Computed values

formula & case & functional & remark & sublimation enthalpy ΔH$_{sub}$ at 298 K [kJ/mol] \\
\hline
solid Sr(C9H10BN6)2 (C9H10BN6 has SMILES c1cnn([BH-](n2cccn2)n2cccn2)c1) & crystal of discrete molecules packed in P21/c, 4 f.u. in the primitive cell & r²SCAN-D4//rev-vdW-DF2 & the same calculation in rev-vdW-DF2 missed its lab check on differences between like compounds & 150.9 \\
the sublimation Ga2(C7H10F6NO2)2(Me)4(s) → Ga2(C7H10F6NO2)2(Me)4(g) (C7H10F6NO2 has SMILES COCCNCC([O-])(C(F)(F)F)C(F)(F)F) & molecular crystal, space group P21/c, 2 formula units per primitive cell, hypothetical packing copied from the In analogue & r²SCAN-D4//rev-vdW-DF2 & the same calculation in rev-vdW-DF2 missed its lab check on differences between like compounds; the molecule's bonds changed as the crystal relaxed, so its structure may be wrong; the molecule's bonding changes as it leaves the crystal & 150.2 \\